First-principles data

- gaseous NbS, name: niobium monosulfide: ωB97M-V//ωB97X-D3(BJ) (remark: a ground state's spin is unsure; spin-contaminated) energy change on structural relaxation of the anion after vertical electron attachment -0.03 eV
- gaseous OsOF, name: fluorooxoosmium: ωB97M-V//ωB97X-D3(BJ) energy change on structural relaxation of the anion after vertical electron attachment -0.02 eV
- gaseous TiS, name: titanium monosulfide: ωB97M-V//ωB97X-D3(BJ) (remark: spin-contaminated) energy change on structural relaxation of the anion after vertical electron attachment -0.04 eV
- gaseous FeOF, name: fluorooxoiron: ωB97M-V//ωB97X-D3(BJ) (remark: a ground state's spin is unsure) energy change on structural relaxation of the anion after vertical electron attachment -0.07 eV
- gaseous WCl5(OiPr), name: pentachloro(isopropoxo)tungsten: ωB97M-V//ωB97X-D3(BJ) energy change on structural relaxation of the anion after vertical electron attachment -0.26 eV
- gaseous MnO(OH)2, name: dihydroxooxomanganese: ωB97M-V//ωB97X-D3(BJ) energy change on structural relaxation of the anion after vertical electron attachment -0.90 eV
- gaseous CCl2BrI, name: bromodichloroiodomethane: ωB97M-V//ωB97X-D3(BJ) energy change on structural relaxation of the anion after vertical electron attachment -1.02 eV
- gaseous ZrClBr2, name: dibromochlorozirconium: ωB97M-V//ωB97X-D3(BJ) (remark: a ground state's spin is unsure) energy change on structural relaxation of the anion after vertical electron attachment -0.12 eV
- gaseous CH2=CF, name: 1-fluorovinyl radical: ωB97M-V//ωB97X-D3(BJ) energy change on structural relaxation of the anion after vertical electron attachment -0.71 eV
- gaseous Ir(allyl)2, name: bis(allyl)iridium: ωB97M-V//ωB97X-D3(BJ) energy change on structural relaxation of the anion after vertical electron attachment -0.18 eV
- gaseous Ta(OEt), name: ethoxotantalum: ωB97M-V//ωB97X-D3(BJ) energy change on structural relaxation of the anion after vertical electron attachment -0.24 eV
- gaseous HfH3, name: hafnium trihydride: ωB97M-V//ωB97X-D3(BJ) (remark: a ground state's spin is unsure; spin-contaminated) energy change on structural relaxation of the anion after vertical electron attachment -0.01 eV
- gaseous Zr(NH2)(NMe2), name: amido(dimethylamido)zirconium: ωB97M-V//ωB97X-D3(BJ) (remark: a ground state's spin is unsure; spin-contaminated) energy change on structural relaxation of the anion after vertical electron attachment -0.09 eV
- gaseous TeCl(OiPr), name: chloro(isopropoxo)tellurium: ωB97M-V//ωB97X-D3(BJ) energy change on structural relaxation of the anion after vertical electron attachment -1.43 eV
- gaseous RuF5, name: ruthenium pentafluoride: ωB97M-V//ωB97X-D3(BJ) (remark: a ground state's spin is unsure) energy change on structural relaxation of the anion after vertical electron attachment -0.58 eV
- gaseous Ni(NH2)2, name: diamidonickel: ωB97M-V//ωB97X-D3(BJ) (remark: a structure keeps a stray imaginary mode) energy change on structural relaxation of the anion after vertical electron attachment -0.02 eV
- gaseous CuBr2, name: copper dibromide: ωB97M-V//ωB97X-D3(BJ) energy change on structural relaxation of the anion after vertical electron attachment -0.04 eV
- gaseous MoCl(NH2), name: amidochloromolybdenum: ωB97M-V//ωB97X-D3(BJ) (remark: a ground state's spin is unsure) energy change on structural relaxation of the anion after vertical electron attachment -0.18 eV
- gaseous TiF2(NMe2), name: (dimethylamido)difluorotitanium: ωB97M-V//ωB97X-D3(BJ) (remark: a ground state's spin is unsure) energy change on structural relaxation of the anion after vertical electron attachment -0.07 eV
- gaseous MoMe3, name: trimethylmolybdenum: ωB97M-V//ωB97X-D3(BJ) (remark: a ground state's spin is unsure; spin-contaminated) energy change on structural relaxation of the anion after vertical electron attachment -0.12 eV
- gaseous CoMe(CO)2, name: dicarbonyl(methyl)cobalt: ωB97M-V//ωB97X-D3(BJ) (remark: spin-contaminated) energy change on structural relaxation of the anion after vertical electron attachment -0.28 eV
- gaseous Ni(dmamp), name: (1-dimethylamino-2-methyl-2-propoxo)nickel: ωB97M-V//ωB97X-D3(BJ) (remark: a ground state's spin is unsure) energy change on structural relaxation of the anion after vertical electron attachment -0.15 eV
- gaseous MoCl5(NHMe2), name: pentachloro(dimethylamine)molybdenum: ωB97M-V//ωB97X-D3(BJ) energy change on structural relaxation of the anion after vertical electron attachment -0.41 eV
- gaseous NiH(dmap), name: (1-dimethylamino-2-propoxo)hydridonickel: ωB97M-V//ωB97X-D3(BJ) energy change on structural relaxation of the anion after vertical electron attachment -0.27 eV
- gaseous GeCl4(NH3), name: amminetetrachlorogermanium: ωB97M-V//ωB97X-D3(BJ) adiabatic minus vertical energy of the anion (relaxed anion is a loose complex of fragments) -1.30 eV
- gaseous RuCpH, name: (cyclopentadienyl)hydridoruthenium: ωB97M-V//ωB97X-D3(BJ) (remark: a ground state's spin is unsure) energy change on structural relaxation of the anion after vertical electron attachment -0.18 eV
- gaseous ZrCpCl, name: chloro(cyclopentadienyl)zirconium: ωB97M-V//ωB97X-D3(BJ) (remark: a ground state's spin is unsure) energy change on structural relaxation of the anion after vertical electron attachment -0.06 eV
- gaseous Se(vinyl), name: vinylselenium: ωB97M-V//ωB97X-D3(BJ) energy change on structural relaxation of the anion after vertical electron attachment -0.05 eV
- gaseous Zr(NMe2)2, name: bis(dimethylamido)zirconium: ωB97M-V//ωB97X-D3(BJ) (remark: a ground state's spin is unsure; spin-contaminated) energy change on structural relaxation of the anion after vertical electron attachment -0.11 eV
- gaseous Rh(allyl)2, name: bis(allyl)rhodium: ωB97M-V//ωB97X-D3(BJ) energy change on structural relaxation of the anion after vertical electron attachment -0.22 eV
- gaseous RuH2Cl, name: chlorodihydridoruthenium: ωB97M-V//ωB97X-D3(BJ) (remark: a species has a lower, rearranged form) energy change on structural relaxation of the anion after vertical electron attachment -0.83 eV
- gaseous RuI4, name: ruthenium tetraiodide: ωB97M-V//ωB97X-D3(BJ) (remark: a ground state's spin is unsure) energy change on structural relaxation of the anion after vertical electron attachment -0.70 eV